PdSi/InGaAs2(001) interface by r2SCAN with HSE06 band edges (remark: this method failed a lab check: a barrier's change between two contacts on one III–V crystal; this method failed a lab check: a barrier's change between two nitrides or other such compounds on Si or Ge) → electron barrier 0.02 eV, hole barrier 0.50 eV
Al0.7Be0.3O1.16N0.13/GaN heterojunction by r2SCAN with hybrid band edges (remark: a learned potential made the glass; this method failed a lab check: barrier for electrons) → electron barrier 2.421 eV
Fm-3m NbN(100) on R-3m CuGaO2(01-12) by r2SCAN+rVV10 with HSE06 band edges (remark: this method failed a lab check: a barrier's change between two metals on one substrate) → electron barrier 0.62 eV, hole barrier 1.82 eV
NiSi2(110) [Fm-3m] on InNbO4(110) [P2/c] by r2SCAN+rVV10 with HSE06 band edges (remark: this method failed a lab check: a barrier's change between two metals on one substrate) → electron barrier 1.52 eV, hole barrier 3.35 eV
YPt2/AlN(0001) interface by r2SCAN with HSE06 band edges (remark: this method failed its lab check) → electron barrier 3.01 eV, hole barrier 2.60 eV
CoAl(110) coating on ZrO2(110) (polar orthorhombic hafnia structure) by r2SCAN+rVV10 with HSE06 band edges → electron barrier 1.97 eV
Sr0.6Si0.4O1.4/GaN heterojunction by r2SCAN with hybrid band edges (remark: a learned potential made the glass; this method failed a lab check: barrier for electrons) → electron barrier 2.439 eV
1L-MoSSe (S side down)/PdTe2 by r2SCAN+rVV10 with HSE06 band edges (remark: this method failed a lab check: a barrier's change between two contacts, against spectra) → electron barrier 0.501 eV, hole barrier 1.446 eV
Hf2Au/BeTe(001) interface by r2SCAN with HSE06 band edges (remark: this method failed its lab check) → electron barrier 1.83 eV, hole barrier 0.57 eV
MgAg(110) [Pm-3m] on Ag2SeO4(011) [Fddd] by r2SCAN+rVV10 with HSE06 band edges (remark: this method failed a lab check: a barrier's change between two metals on one substrate) → electron barrier -0.10 eV, hole barrier 2.13 eV
NbRu(101) [P4/mmm] on HfS2(0001) [P-3m1] by r2SCAN+rVV10 with HSE06 band edges (remark: this method failed a lab check: a barrier's change between two metals on one substrate) → electron barrier 0.21 eV, hole barrier 1.63 eV
Sn(100) coating on Si2N2O(010) (sinoite structure) by r2SCAN+rVV10 with HSE06 band edges → electron barrier 4.16 eV
WN(10-12) [P-6m2] on SrTiO3(100) [Pm-3m] by r2SCAN+rVV10 with HSE06 band edges (remark: this method failed a lab check: a barrier's change between two metals on one substrate) → electron barrier 0.36 eV, hole barrier 2.97 eV
HfSi2(001) [Cmcm] on Si2N2O(100) [Cmc2_1] by r2SCAN+rVV10 with HSE06 band edges (remark: this method failed a lab check: a barrier's change between two metals on one substrate) → electron barrier 3.06 eV, hole barrier 3.59 eV
Gd5Si3 on Si(111), with segregated Bi by r2SCAN with HSE06 band edges (remark: this method failed its lab check; 4f levels left out) → electron barrier 0.30 eV, hole barrier 0.82 eV
Hf3Rh5 on GaN(0001) by r2SCAN with HSE06 band edges (remark: this method failed its lab check) → electron barrier 0.64 eV, hole barrier 2.51 eV